{"compound": "t-phase ZrO2 (P42/nmc) doped with 6.25% Nb (cation-site basis) and 3.12% N (anion-site basis)", "system": "stress-free, one quasi-random Zr30Nb2O62N2 cell", "method": "r2SCAN+rVV10", "remark": "not checked against measurements", "Hill-averaged bulk modulus [GPa]": 180, "Hill-averaged shear modulus [GPa]": 66}
{"compound": "CH3CH2CH2 adsorbed on Si-terminated C49-TiSi2(021) (axes a < c < b)", "method": "r2SCAN+rVV10//rev-vdW-DF2", "remark": "the same calculation in rev-vdW-DF2 missed its lab check", "E_f (vs. CH4(g), H2(g)) [eV]": 1.05}
{"compound": "amorphous InGaZnO4 of low density (5.53 g/cm³)", "system": "O atom (bonded to 2 Ga and 1 Zn at 1.87 to 1.99 Å), defect-free, quenched sample 8", "method": "LAK on r2SCAN geometries", "remark": "such values missed their lab check; a learned potential made the glass; the sign means little, as η is near 1", "C_Q (e²qQ/h) of ¹⁷O [MHz]": 4.24}
{"compound": "the gas-phase reaction Pt(acac)2 → Pt(acac) + acac", "system": "acac: acetylacetonato", "method": "ωB97M-V//PBE0-D3(BJ)", "remark": "not checked against measurements", "bond dissociation enthalpy (BDE) at 298 K [kJ mol⁻¹]": 451.5, "Gibbs free energy change of the reaction at 298 K and 1 bar [kJ mol⁻¹]": 379, "Gibbs free energy change of the reaction at 500 K and 1 bar [kJ mol⁻¹]": 328, "Gibbs free energy change of the reaction at 700 K and 1 bar [kJ mol⁻¹]": 278}
{"compound": "gaseous Co(SiCl3)(CO)2", "system": "name: dicarbonyl(trichlorosilyl)cobalt", "method": "ωB97X-D3(BJ)", "remark": "a ground state's spin is unsure", "ZPE [eV]": 0.584}
{"compound": "hydroxylated monoclinic ZrO2(-111), with 4.5 bridging OH per nm²", "system": "reaction O-[C3H9Si]* + Ru(EtCp)2 → O-Ru(EtCp)* + [C3H9Si]EtCp (Ru(EtCp)2 = bis(ethylcyclopentadienyl)ruthenium) at a full inhibitor layer of (dimethylamino)trimethylsilane (bound by SiMe3(NMe2) + H* → SiC3H9* + C2H7N; 3.0 per nm²), 1.33 nm² cell", "method": "optB88-vdW//r2SCAN+rVV10", "remark": "not checked against measurements; from a constrained structure, not a true saddle", "transition-state energy referenced to the reactants at infinite separation [eV]": 5.41, "activation barrier relative to the adsorbed state [eV]": 6.17}
{"compound": "gas-phase dissociative ionization e⁻ + AlCl2(OPh) → AlCl(OPh)⁺ + Cl + 2 e⁻", "method": "ωB97M-V//ωB97X-D3(BJ)", "remark": "not checked against measurements", "thermodynamic threshold (T = 0 K) [eV]": 12.42}
{"compound": "the aqueous equilibrium [Ge(OH)5]⁻ + C4H6O6 ⇌ [Ge(C4H4O6)(OH)3(H2O)]⁻ + H2O", "system": "ligand, in any protonation state: L-tartrate", "method": "PBE0-D3(BJ)/SMD//B3LYP-D4 with 12 explicit outer waters", "remark": "not checked against measurements, and ωB97M-V/SMD's mean absolute error on binding constants is 1.8 log units", "common logarithm of the reaction equilibrium constant at 25 °C": 12.0}
{"compound": "clean Pt(110) surface after uptake of 18.4 Cl atoms/nm²", "system": "removal of one surface atom as Pt(g), 0.87 nm² cell", "method": "r2SCAN+rVV10", "remark": "not checked against measurements; a rebuilt layer, which a real surface needn't reach; an upper bound; its electronic state is in doubt", "removal energy at the easiest site found, with any ligands taken from the surface [eV]": 6.35}
{"compound": "CHCHCHCHC* dissociation into CHCHCHC* and CH* on Ru(0001)", "method": "harmonic transition-state theory on r2SCAN+rVV10//rev-vdW-DF2", "remark": "the same calculation in rev-vdW-DF2 missed its lab check on barriers", "log10 of the forward rate constant in s⁻¹ at 200 °C": 0.5, "log10 of the forward rate constant in s⁻¹ at 300 °C": 2.7, "log10 of the forward rate constant in s⁻¹ at 400 °C": 4.3, "log10 kb (s⁻¹ per site, unit coverages) at 300 °C": 0.1}
{"compound": "barium-doped ZrO2 in the polar Pca2_1 phase, Ba on 3.12% of cation sites with compensating V_O on 1.56% of O sites", "system": "(001) film at +1% biaxial strain, one quasi-random Zr31BaO63 cell", "method": "r2SCAN+rVV10", "crystallographic density [g/cc]": 5.942, "effective polar optical phonon frequency [1/cm]": 289}
{"compound": "amorphous gallium-zinc oxide (1:1 Ga:Zn)", "system": "O vacancy (charge +1; the missing O was bonded to 2 Ga and 1 Zn; nearest metals Ga at 1.8 Å, Zn at 2.5 Å, Ga at 2.7 Å, Zn at 3.6 Å and Ga at 3.7 Å)", "method": "HSE06", "remark": "not checked against measurements; a learned potential made the glass", "excess energy over the mean of the next higher and next lower charge states (positive means never the ground state) [eV]": 0.66}
{"compound": "amorphous Al2O3 with 7.2 OH per nm²", "system": "surface O atom (bonded to H and 2 Al; donating an H bond to O; 2.5 Å below the adsorbate-free surface's top heavy atom) beside intact adsorbed TiBr4, coverage 0.90 per nm²", "method": "r2SCAN ΔSCF on r2SCAN+rVV10 geometries", "remark": "its lab check passed, but had no case like this; one small patch, and a learned potential made the glass; the surface is metastable, as it has a lower form; partly dissociated, with a bond stretched by over 18%; a bond of the surface opens", "O 1s core-level binding energy (CLBE, from the surface's pre-adsorption vacuum level, aligned to one measured peak) [eV]": 537.90, "O 1s core-level shift with respect to the substrate line [eV]": 1.87, "initial-state component of the O 1s binding energy shift with respect to the substrate line [eV]": 1.39, "final-state contribution to the O 1s core-level shift relative to the substrate peak [eV]": 0.48}
{"compound": "the gas-phase reaction Si(OH)(OtBu)3 + NH3 → Si(NH2)(OH)(OtBu)2 + tBuOH", "method": "transition-state theory on ωB97M(2)//PBE0-D3(BJ)", "remark": "not checked against measurements; the barrier from the reactants' complex may be much higher", "base-10 logarithm of the per-molecule reaction rate in s⁻¹ at 200 °C and p(co-reactant) = 100 Pa": -13.2, "base-10 logarithm of the per-molecule reaction rate in s⁻¹ at 300 °C and p(co-reactant) = 100 Pa": -10.6, "base-10 logarithm of the per-molecule reaction rate in s⁻¹ at 400 °C and p(co-reactant) = 100 Pa": -8.8}
{"compound": "cubic BN", "system": "P interstitial defect (P_i)", "method": "r2SCAN with HSE06 band edges", "remark": "a lower state may be missing; an unsure finite-size correction; the host's gap may be too narrow; the guest may have taken a host atom's site", "E(+3/+1) - E_VBM [eV]": 1.92, "E_CBM - E(+3/+1) [eV]": 3.87}
{"compound": "MoO2Cl2 adsorbed at a hydroxylated wurtzite ZnO(0001) surface bearing 5.6 OH in bridging sites per nm²", "system": "coverage 0.92 per nm², intact", "method": "HSE06-D3//r2SCAN+rVV10", "remark": "not checked against measurements; partly dissociated, with a bond stretched by over 18%; the slab has an unscreened polarization field; a bond of the surface opens", "E_slab+ads − E_slab − E_ads,free [eV]": -3.92}
{"compound": "hexagonal Co6HfGe6", "space_group": "#191", "system": "r2SCAN structure", "method": "LAK", "a-axis ρ₀λ figure of merit in the constant-mean-free-path approximation [×10⁻¹⁶ Ω m²]": 30.9, "ρ₀λ product along c (constant mean free path approximation) [×10⁻¹⁶ Ω m²]": 8.00, "constant-mean-free-path ρλ (harmonic mean over the three principal axes) [×10⁻¹⁶ Ω m²]": 15.8}
{"compound": "wurtzite ZnO with 50% Mg on the cation sublattice, the Mg atoms occupying only every other basal plane", "system": "stress-free, Zn24Mg24O48 cell, uniform polarization reversal through the layered hexagonal structure", "method": "LDA", "remark": "the same calculation in r2SCAN+rVV10 missed its lab check; real films switch at far lower fields", "Ec,int from the path's maximum slope, forward direction [MV/cm]": 9.6, "intrinsic Ec from the steepest slope of the path (backward) [MV/cm]": 9.6}
{"compound": "rutile GeO2", "space_group": "#136", "system": "H-Al pair (H_i–Al_Ge), charge 0, atom: O with 1 H at 0.99 Å, 1 Al at 1.99 Å and 2 Ge at 1.99 to 2.03 Å, 1.0 Å from the defect", "method": "PBEsol ΔSCF on r2SCAN geometries", "remark": "such values missed their lab check", "O 1s binding energy shift with respect to the pristine bulk [eV]": 1.62}
{"compound": "Ge(OH)3 → Ge(OH)2 + OH (gas phase)", "method": "r2SCAN-D4//ωB97X-D3(BJ)", "remark": "not checked against measurements", "bond dissociation energy D_0 [eV]": 2.17}
{"compound": "diamond cubic Si", "system": "F-Pt pair (F_i–Pt_Si), charge 0, spin 1/2, about Cs symmetry, nucleus: F with 2 Si at 1.72 to 1.85 Å, part of the defect, 3.04 Å from the atom with the most spin", "method": "DD-PBE0 on HSE06 geometries", "remark": "sensitive to the k-mesh; rough, as it's sensitive to the k-mesh", "isotropic ¹⁹F hyperfine coupling constant [MHz]": -18.8, "b(¹⁹F) in A∥ = a + 2b [MHz]": 0.55}
{"compound": "a-In–Ga–Zn–O with cation ratio In:Ga:Zn = 1:4:1", "system": "Ga atom (neighbours O at 1.84, 1.86 and 1.86 Å; nearest metal Ga at 2.90 Å; 1.81 Å from the defect) with the most spin in its sphere at an O vacancy (charge +1; the missing O was bonded to 1 In and 2 Ga; nearest metals Ga at 1.5 Å, Ga at 1.8 Å, In at 2.2 Å, Ga at 3.4 Å and In at 3.4 Å)", "method": "r²SCAN", "remark": "not checked against measurements; a learned potential made the glass; this method's Ga and In couplings were 30 to 70% too small in two measured radicals; the isotropic part lacks core polarization; this form is never the stable one in HSE06", "Ga-69 isotropic HFCC [MHz]": 929, "principal ⁶⁹Ga hyperfine coupling constant of smallest magnitude [MHz]": 870, "principal ⁶⁹Ga hyperfine coupling constant of intermediate magnitude [MHz]": 877, "largest-magnitude principal component of the gallium-69 hyperfine interaction [MHz]": 1039}
{"compound": "a-Si2N2O surface with 1.7 NH2 nm⁻², 3.4 OH nm⁻² and 3.4 NH nm⁻²", "system": "reaction O-H* + MoO2Cl2 → O-MoO2Cl* + HCl at a full inhibitor layer of (dimethylamino)trimethylsilane (bound by SiMe3(NMe2) + H* → SiC3H9* + C2H7N; 2.5 per nm²), less one molecule per cell,, 1.18 nm² cell", "method": "optB88-vdW//r2SCAN+rVV10", "remark": "not checked against measurements; its edge-sharing tetrahedra may be unusually reactive; one patch of a glass that a learned potential made; the slab has a lower form", "transition-state energy referenced to the reactants at infinite separation [eV]": -0.67, "activation barrier relative to the adsorbed state [eV]": 0.47, "overall energy change of reaction from isolated reactants to isolated products [eV]": -0.39}
{"compound": "Si3N4(0001) (β phase, clean surface)", "system": "band of the antisymmetric deformation of CH3 bonded to N (mixed with the scissor of CH2 bonded to C and N; antisymmetric deformation of CH3 bonded to C; the higher in wavenumber of 2 such; 7 modes per cell) at the reacting site after the step Hf(NEtMe)4 → Hf(NEtMe)3* + NEtMe*, 1.5 nm² cell", "method": "r2SCAN+rVV10", "remark": "the product may have lower forms", "portion of the band attributable to the stated motion [%]": 60}
{"compound": "silyl-transfer reaction WF6 + Si2H6 → W(SiH3)F5 + SiH3F in the gas phase", "method": "ωB97X-D3(BJ)", "activation entropy ΔS‡ at 298 K and 1 bar for the singlet pathway from isolated reactants [J/(mol K)]": -163.8, "zero-point energy correction to the activation enthalpy from separated reactants (singlet pathway) [kJ mol⁻¹]": 11.7}
{"compound": "tetragonal Pt2CaGe2", "space_group": "#129", "system": "r2SCAN structure", "method": "LAK", "mean Fermi velocity vF [×10⁵ m/s]": 6.76}
{"compound": "a-In–Ga–Zn–O with cation ratio In:Ga:Zn = 10:1:1", "system": "In atom (bonded to 5 O and 1 H; to 6 O without the defect; 2.13 Å from the defect) at an O vacancy holding two H (charge 0; as two H on metals; the missing O was bonded to 4 In; nearest metals In at 2.1 Å, In at 2.2 Å, In at 2.3 Å, In at 2.3 Å and In at 3.4 Å)", "method": "HSE06 on r2SCAN geometries", "remark": "such values missed their lab check, which had only other elements; a learned potential made the glass; the sign means little, as η is near 1", "¹¹⁵In C_Q [MHz]": 223}
{"compound": "monoclinic HfO2", "system": "As interstitial defect (As_i), in the lowest form on its migration path", "method": "GGA-PBEsol", "remark": "not checked against measurements", "ΔV_rel (q = +3, EF = EV) [Å3]": 15.7, "relaxation volume for q = +3, EF at the CBM [Å3]": 20.2}
{"compound": "zinc-blende InP", "space_group": "F-43m", "system": "Au on In's site", "method": "r2SCAN+rVV10", "remark": "the spin is unsure", "no. of unpaired e⁻ (charge 0)": 2, "no. of unpaired e⁻ (charge -1)": 1, "no. of unpaired e⁻ (charge -2)": 0.0, "local magnetic moment on the Au atom in charge state 0, within its PAW sphere [Bohr magnetons]": 0.29, "local magnetic moment on the Au atom in charge state -1, within its PAW sphere [Bohr magnetons]": 0.16}
{"compound": "zircon-type ZrSiO4", "system": "N atom occupying an O lattice site (N_O), charge 0, spin 1/2, about Cs symmetry, nucleus: Si with 3 O at 1.62 Å and 1 N at 1.71 Å, 1.71 Å from the atom with the most spin", "method": "DD-PBE0 on HSE06 geometries", "site spin magnetisation (Voronoi-cell integration) [electrons]": 0.014}
{"compound": "amorphous silicon oxycarbide with 9% C and no H (modelled as Si42C10O64)", "system": "one N2 molecule, at one cell's lowest site, centred 3.26 Å from the nearest atom of the undisturbed glass, closest contact N to O 3.16 Å", "method": "rev-vdW-DF2 on r2SCAN+rVV10 geometries", "remark": "not checked against measurements; the glass is a bond-switching model; for the intact gas, which may also react with the glass", "dissolution energy (referenced to the free gas, negative if favorable) [eV]": -0.31}
{"compound": "an O vacancy holding one H in amorphous In-Ga-Zn oxide (In:Ga:Zn = 3:1:2)", "system": "mean over sites", "method": "r²SCAN", "remark": "a learned potential made the glass; not checked against measurements; in r2SCAN it would probably ionise first at some sites", "lowest single-hop barrier from metal-bound H to hydroxyl, charge state +1 [eV]": 1.24, "minimum one-step diffusion barrier for H hopping between metal neighbors in the +1 charge state [eV]": 1.56}